Computed values

- MgIrSb (F-43m, #216): DFT (PBEsol) volume per atom 19.9 Å^3/atom
- Mg2Cd3SeTe4 (R3m, #160), biaxially strained by +1.6% in the (10-10) plane: HSE06 hybrid DFT volume per atom 33.9 Å^3/atom